- CeCdPa2O8 in I-4m2, #119: r2SCAN shifted to the HSE06 gap direct optical absorption onset E_onset at 1 μm⁻¹ 3.52 eV, calculated absorption onset relative to the band gap 0.16 eV, direct optical absorption onset E_onset at 10 μm⁻¹ 3.67 eV, absorption coefficient at 589 nm from direct transitions 0.00 per μm, maximum theoretical PV efficiency for a 0.5-micrometer-thick absorber (direct absorption only) 1.2 %
- K3CoF6 in C2/m: r2SCAN+U shifted to the HSE06 gap direct optical absorption onset E_onset at 1 μm⁻¹ 5.23 eV, calculated absorption onset relative to the band gap 1.05 eV, direct optical absorption onset E_onset at 10 μm⁻¹ 5.45 eV, absorption coefficient at 589 nm from direct transitions 0.00 per μm, maximum theoretical PV efficiency for a 0.5-micrometer-thick absorber (direct absorption only) 0.0 %
- barium zinc orthosilicate in Cm, #8: r2SCAN shifted to the HSE06 gap direct optical absorption onset E_onset at 1 μm⁻¹ 6.00 eV, calculated absorption onset relative to the band gap 0.57 eV, direct optical absorption onset E_onset at 10 μm⁻¹ 6.88 eV, absorption coefficient at 589 nm from direct transitions 0.00 per μm, maximum theoretical PV efficiency for a 0.5-micrometer-thick absorber (direct absorption only) 0.0 %
- Li2PrDyO2Se2 in P4mm, #99: r2SCAN shifted to the HSE06 gap (remark: 4f levels left out) direct optical absorption onset E_onset at 1 μm⁻¹ 4.35 eV, calculated absorption onset relative to the band gap 0.87 eV, direct optical absorption onset E_onset at 10 μm⁻¹ 4.50 eV, absorption coefficient at 589 nm from direct transitions 0.00 per μm, maximum theoretical PV efficiency for a 0.5-micrometer-thick absorber (direct absorption only) 0.3 %
- K2LiBaBr5 in Cmc21, #36: r2SCAN+rVV10 shifted to the HSE06 gap direct optical absorption onset E_onset at 1 μm⁻¹ 5.55 eV, calculated absorption onset relative to the band gap 0.08 eV, direct optical absorption onset E_onset at 10 μm⁻¹ 6.26 eV, absorption coefficient at 589 nm from direct transitions 0.00 per μm, maximum theoretical PV efficiency for a 0.5-micrometer-thick absorber (direct absorption only) 0.0 %
- NaMnCrF6 in P321, #150: r2SCAN+U shifted to the HSE06 gap direct optical absorption onset E_onset at 1 μm⁻¹ 5.23 eV, calculated absorption onset relative to the band gap 0.33 eV, direct optical absorption onset E_onset at 10 μm⁻¹ 6.39 eV, absorption coefficient at 589 nm from direct transitions 0.00 per μm, maximum theoretical PV efficiency for a 0.5-micrometer-thick absorber (direct absorption only) 0.0 %
- Ba2CaV2O8 in R-3m, #166: r2SCAN shifted to the HSE06 gap direct optical absorption onset E_onset at 1 μm⁻¹ 5.55 eV, calculated absorption onset relative to the band gap 0.15 eV, direct optical absorption onset E_onset at 10 μm⁻¹ 5.70 eV, absorption coefficient at 589 nm from direct transitions 0.00 per μm, maximum theoretical PV efficiency for a 0.5-micrometer-thick absorber (direct absorption only) 0.0 %
- Sr2Fe2OSe2F2 in I4/mmm, #139: r2SCAN shifted to the HSE06 gap direct optical absorption onset E_onset at 1 μm⁻¹ 3.30 eV, calculated absorption onset relative to the band gap 0.28 eV, direct optical absorption onset E_onset at 10 μm⁻¹ 3.37 eV, absorption coefficient at 589 nm from direct transitions 0.00 per μm, maximum theoretical PV efficiency for a 0.5-micrometer-thick absorber (direct absorption only) 2.0 %
- hexagonal potassium hexafluorochromate(IV): r2SCAN+U shifted to the HSE06 gap direct optical absorption onset E_onset at 1 μm⁻¹ 3.38 eV, calculated absorption onset relative to the band gap 0.10 eV, direct optical absorption onset E_onset at 10 μm⁻¹ 5.36 eV, absorption coefficient at 589 nm from direct transitions 0.00 per μm, maximum theoretical PV efficiency for a 0.5-micrometer-thick absorber (direct absorption only) 0.8 %
- C7H7ClN2S in P-1, #2: r2SCAN+rVV10 shifted to the HSE06 gap direct optical absorption onset E_onset at 1 μm⁻¹ 4.43 eV, calculated absorption onset relative to the band gap 0.03 eV, direct optical absorption onset E_onset at 10 μm⁻¹ 4.48 eV, absorption coefficient at 589 nm from direct transitions 0.00 per μm, maximum theoretical PV efficiency for a 0.5-micrometer-thick absorber (direct absorption only) 0.0 %
- NbVO5 in Pnma, #62: r2SCAN shifted to the HSE06 gap direct optical absorption onset E_onset at 1 μm⁻¹ 3.65 eV, calculated absorption onset relative to the band gap 0.38 eV, direct optical absorption onset E_onset at 10 μm⁻¹ 3.95 eV, absorption coefficient at 589 nm from direct transitions 0.00 per μm, maximum theoretical PV efficiency for a 0.5-micrometer-thick absorber (direct absorption only) 1.0 %
- titanium niobium oxide in P1, #1: r2SCAN shifted to the HSE06 gap direct optical absorption onset E_onset at 1 μm⁻¹ 4.09 eV, calculated absorption onset relative to the band gap 0.45 eV, direct optical absorption onset E_onset at 10 μm⁻¹ 4.60 eV, absorption coefficient at 589 nm from direct transitions 0.00 per μm, maximum theoretical PV efficiency for a 0.5-micrometer-thick absorber (direct absorption only) 0.0 %
- InNb3(PO4)6 in R3, #146: r2SCAN shifted to the HSE06 gap direct optical absorption onset E_onset at 1 μm⁻¹ 4.64 eV, calculated absorption onset relative to the band gap 0.03 eV, direct optical absorption onset E_onset at 10 μm⁻¹ 4.74 eV, absorption coefficient at 589 nm from direct transitions 0.00 per μm, maximum theoretical PV efficiency for a 0.5-micrometer-thick absorber (direct absorption only) 0.0 %
- CoS2O6F2 in P-3: r2SCAN+U+rVV10 shifted to the HSE06 gap direct optical absorption onset E_onset at 1 μm⁻¹ 6.07 eV, calculated absorption onset relative to the band gap 1.16 eV, direct optical absorption onset E_onset at 10 μm⁻¹ 6.84 eV, absorption coefficient at 589 nm from direct transitions 0.00 per μm, maximum theoretical PV efficiency for a 0.5-micrometer-thick absorber (direct absorption only) 0.0 %
- Fr2TlZrOF5 in I4mm, #107: r2SCAN shifted to the HSE06 gap direct optical absorption onset E_onset at 1 μm⁻¹ 5.63 eV, calculated absorption onset relative to the band gap 0.38 eV, direct optical absorption onset E_onset at 10 μm⁻¹ 5.75 eV, absorption coefficient at 589 nm from direct transitions 0.00 per μm, maximum theoretical PV efficiency for a 0.5-micrometer-thick absorber (direct absorption only) 0.0 %
- C8H20N2O2S in C2/c, #15: r2SCAN+rVV10 shifted to the HSE06 gap direct optical absorption onset E_onset at 1 μm⁻¹ 7.60 eV, calculated absorption onset relative to the band gap 0.68 eV, direct optical absorption onset E_onset at 10 μm⁻¹ 8.61 eV, absorption coefficient at 589 nm from direct transitions 0.00 per μm, maximum theoretical PV efficiency for a 0.5-micrometer-thick absorber (direct absorption only) 0.0 %
- strontium cobalt vanadate in I41cd, #110: r2SCAN+U shifted to the HSE06 gap direct optical absorption onset E_onset at 1 μm⁻¹ 3.77 eV, calculated absorption onset relative to the band gap 0.04 eV, direct optical absorption onset E_onset at 10 μm⁻¹ 3.90 eV, absorption coefficient at 589 nm from direct transitions 0.00 per μm, maximum theoretical PV efficiency for a 0.5-micrometer-thick absorber (direct absorption only) 0.4 %
- ZnScGaO4 in R3m: r2SCAN shifted to the HSE06 gap direct optical absorption onset E_onset at 1 μm⁻¹ 4.25 eV, calculated absorption onset relative to the band gap 0.04 eV, direct optical absorption onset E_onset at 10 μm⁻¹ 5.33 eV, absorption coefficient at 589 nm from direct transitions 0.00 per μm, maximum theoretical PV efficiency for a 0.5-micrometer-thick absorber (direct absorption only) 0.0 %
- ErTmAg2S4 in P2/m, #10: r2SCAN+rVV10 shifted to the HSE06 gap (remark: 4f levels left out) direct optical absorption onset E_onset at 1 μm⁻¹ 3.44 eV, calculated absorption onset relative to the band gap 0.41 eV, direct optical absorption onset E_onset at 10 μm⁻¹ 3.62 eV, absorption coefficient at 589 nm from direct transitions 0.00 per μm, maximum theoretical PV efficiency for a 0.5-micrometer-thick absorber (direct absorption only) 1.6 %
- RbGaAl2Cl8 in R-3, #148: r2SCAN+rVV10 shifted to the HSE06 gap direct optical absorption onset E_onset at 1 μm⁻¹ 5.48 eV, calculated absorption onset relative to the band gap 0.05 eV, direct optical absorption onset E_onset at 10 μm⁻¹ 5.75 eV, absorption coefficient at 589 nm from direct transitions 0.00 per μm, maximum theoretical PV efficiency for a 0.5-micrometer-thick absorber (direct absorption only) 0.0 %
- CsNpTaO6 in Imma, #74: r2SCAN shifted to the HSE06 gap direct optical absorption onset E_onset at 1 μm⁻¹ 3.93 eV, calculated absorption onset relative to the band gap 0.50 eV, direct optical absorption onset E_onset at 10 μm⁻¹ 4.18 eV, absorption coefficient at 589 nm from direct transitions 0.00 per μm, maximum theoretical PV efficiency for a 0.5-micrometer-thick absorber (direct absorption only) 0.1 %
- RbTl2TaF8 in P2/m: r2SCAN shifted to the HSE06 gap direct optical absorption onset E_onset at 1 μm⁻¹ 4.49 eV, calculated absorption onset relative to the band gap 0.26 eV, direct optical absorption onset E_onset at 10 μm⁻¹ 5.34 eV, absorption coefficient at 589 nm from direct transitions 0.00 per μm, maximum theoretical PV efficiency for a 0.5-micrometer-thick absorber (direct absorption only) 0.0 %
- Rb4Cd3Cl10 in I4/mmm, #139: r2SCAN+rVV10 shifted to the HSE06 gap direct optical absorption onset E_onset at 1 μm⁻¹ 4.35 eV, calculated absorption onset relative to the band gap 0.77 eV, direct optical absorption onset E_onset at 10 μm⁻¹ 5.63 eV, absorption coefficient at 589 nm from direct transitions 0.00 per μm, maximum theoretical PV efficiency for a 0.5-micrometer-thick absorber (direct absorption only) 0.0 %
- InTaO4 in I41md: r2SCAN shifted to the HSE06 gap direct optical absorption onset E_onset at 1 μm⁻¹ 5.13 eV, calculated absorption onset relative to the band gap 0.74 eV, direct optical absorption onset E_onset at 10 μm⁻¹ 5.58 eV, absorption coefficient at 589 nm from direct transitions 0.00 per μm, maximum theoretical PV efficiency for a 0.5-micrometer-thick absorber (direct absorption only) 0.0 %